Simulation summary

Task: estimate the r2SCAN result for intermetallic Sc₆RhBi₂ (space group #189).
Answer: average net Bader charge per Sc atom 1.31 e, average net Bader charge per Rh atom -3.61 e and average net Bader charge per Bi atom -2.12 e

Q: What does r2SCAN+rVV10 give for NbOI₂ (space group #5)?
A: The G-modulus is 20.4 GPa, the E is 49.9 GPa, the Poisson's ratio ν is 0.22, the mass per unit volume is 5.55 g cm⁻³, the bulk modulus under hydrostatic loading is 23.7 GPa and the AU is 2.7.

Task: estimate the r2SCAN+rVV10 result for C₅H₄O₂S₃ (space group #14).
Answer: C 2p electron count per atom (filled states) 2.4, normalized first moment of the occupied C 2p projected density of states about the VBM -6.18 eV, H 1s electron count per atom (filled states) 0.6, normalized first moment of the occupied H 1s projected density of states about the VBM -6.13 eV, O 2p electron count per atom (filled states) 4.0 and normalized first moment of the occupied O 2p projected density of states about the VBM -5.49 eV

Q: What does r2SCAN+rVV10 give for C₇H₉N (space group #43)?
A: The energy spacing of the two uppermost valence bands is 0.00 eV.

Task: estimate the r2SCAN result for the cesium rubidium tin fluoride Cs₂RbSnF₆ (space group #166).
Answer: E_form -2.8 eV per atom

Q: What does r2SCAN give for TlVPS5 (space group C2/m)?
A: The electric field gradient Vzz at P is -2.06 ×10²¹ V/m² and the EFG asymmetry (P) is 0.62.

Q: What does r2SCAN give for the uranium silicide USi₃ (space group #221)?
A: The uranium 6d density of states at the Fermi energy per eV per uranium atom is 0.12, the uranium 5f density of states at the Fermi energy per eV per uranium atom is 1.17 and the silicon 3p density of states at the Fermi energy per eV per silicon atom is 0.13.

Task: estimate the r2SCAN result for intermetallic MgZrAu₄ (space group #65).
Answer: 450 nm reflectance 51 %, 550 nm reflectance 50 %, 633 nm reflectance 45 % and 650 nm reflectance 45 %

Q: What does r2SCAN give for intermetallic Sr₃Pt₇Cu₂ (space group #166)?
A: The electric field gradient Vzz at Cu is -5.00 ×10²¹ V/m², the EFG asymmetry (Cu) is 0.00, the magnitude of CQ(Cu) is 26.6 MHz and the highest nuclear quadrupole resonance frequency of copper is 13.3 MHz.

Task: estimate the r2SCAN result for CaLa3Rh2Si6 (space group P6/mmm).
Answer: calcium 3d density of states at the Fermi energy per eV per calcium atom 0.23, lanthanum 5d density of states at the Fermi energy per eV per lanthanum atom 0.39, lanthanum 4f density of states at the Fermi energy per eV per lanthanum atom 0.051, rhodium 4d density of states at the Fermi energy per eV per rhodium atom 0.39 and silicon 3p density of states at the Fermi energy per eV per silicon atom 0.22

Task: estimate the r2SCAN result for intermetallic TbCd₃ (space group #194).
Answer: σ_abs/V for a small spherical nanoparticle in water at λ = 400–700 nm 22 μm²/μm³ and σ_abs/V for a small spherical nanoparticle in water at λ = 700–1350 nm 4.6 μm²/μm³

Q: What does r2SCAN give for intermetallic La₆RuRh (space group #148)?
A: The lanthanum 5d density of states at the Fermi energy per eV per lanthanum atom is 0.95, the lanthanum 4f density of states at the Fermi energy per eV per lanthanum atom is 0.086, the ruthenium 4d density of states at the Fermi energy per eV per ruthenium atom is 0.22 and the rhodium 4d density of states at the Fermi energy per eV per rhodium atom is 0.15.

Q: What does r2SCAN give for InTi₅Se₂S₆ (space group #12)?
A: The elastic constant C44 is 40.2 GPa, the elastic constant C55 is 35.3 GPa, the elastic constant C66 is 43.6 GPa, the elastic constant C15 is 1.2 GPa, the elastic constant C25 is 3.9 GPa and the elastic constant C35 is 13.2 GPa.

Task: estimate the r2SCAN result for intermetallic Mg₅AgSn₄ (space group #123).
Answer: interband imaginary permittivity ε″ at 3 eV 8.1 and interband imaginary permittivity ε″ at 5 eV 2.3

Task: estimate the r2SCAN result for the potassium calcium iridium oxide K₂Ca₂IrO₆ (space group #12).
Answer: calculated bandgap energy 1.2 eV

Q: What does r2SCAN give for the barium nickel oxide Ba₃NiO₅ (space group #140)?
A: The ⟨μ_spin(Ni)⟩ including induced moments is 3.98 Bohr magnetons.

Task: estimate the r2SCAN+rVV10 result for Ba2AuS3 (space group Immm).
Answer: average volume per atom 28 A^3/atom

Q: What does r2SCAN+rVV10 give for BaIrSb2 (space group R-3m)?
A: The E_form is -0.7 eV per atom.

Task: estimate the r2SCAN + SOC result for Y₂Fe₂CP₂ (space group #12).
Answer: anisotropy constant K 0.70 MJ/m³ and magnetic anisotropy energy (MAE) 0.24 meV per magnetic atom

Task: estimate the r2SCAN+rVV10 result for the mercury niobium fluoride Hg₂NbF₆ (space group #162).
Answer: DOS(EF) 0.063 per eV per atom

Q: What does HSE06 give for the strontium uranium chloride SrUCl₆ (space group #148)?
A: The calculated Eg^dir is 3.34 eV.

Task: estimate the r2SCAN result for the barium silver iridium fluoride BaAg₂IrF₈ (space group #10).
Answer: electron density-of-states effective mass 14 mₑ, effective conduction band density of states (300 K) 1.3e+21 cm^-3, energy distance to the next-lowest conduction band with the same spin orientation 2.36 eV, effective mass (holes) 4.1 mₑ, hole DOS effective mass 6.8 mₑ and valence band effective density of states Nv at room temperature 4.5e+20 cm^-3

Task: estimate the r2SCAN result for Co8Ni (space group I4/mmm).
Answer: total magnetic moment per atom 1.7 Bohr magnetons per atom

Task: estimate the r2SCAN+rVV10 shifted to the HSE06 gap result for LiAg2CaBr6 (space group P-1).
Answer: refractive index n at 30° from [100] (λ = 589 nm) 2.02, refractive index (589 nm, 42° from c) 2.06 and refractive index n at 61° from [100] (λ = 589 nm) 1.94